Within r2SCAN, the (010) facet of monoclinic ZrMo3C2N2 (No. 12) (d_slab = 7.4 Å) is found to have a calculated band gap of 0.0 eV.

A 2D slab of rhombohedral Cu2SnCl6 (No. 148) (2-layer) was studied in r²SCAN+D3(BJ), where its cleavage energy equals 0.3 J/m².

Within r2SCAN, tetragonal ordered Ta3W0.5Mo0.5 (No. 139) is found to have a density of states within about 0.4 eV of the Fermi level of 1.045 states/eV per atom.

Within PBEsol, a barium substitutional on strontium in double perovskite strontium aluminum tantalate (No. 225) (1 out of 8) is found to have a substitution energy of 0.3 eV.

The (10-11) facet of rhombohedral Ir3Sn4 (No. 166) (d_slab = 7.1 Å) was studied in PBEsol, where its work function equals 4.4 eV.

Nb2MoWPt2Al10 (Fmm2) was studied in MS-B86bl, where its density of states within about 0.4 eV of the Fermi level equals 0.434 states/eV per atom.

The (10-10) surface of Ca3PtAl3Sn2 (P-62m) (12.5 Å film) was studied in LDA, where its work function equals 3.5 eV.

Within HSE06, a barium substitutional on calcium in orthorhombic CaTl2O4 (No. 63) (1 out of 6) is found to have a lattice constant a of 3.367 Å, a lattice constant b of 11.09 Å, a lattice constant c of 10.54 Å, a mean distance from the doped site to its 6 nearest neighbours of 2.621 Å and a change in volume per atom of 2.311 %.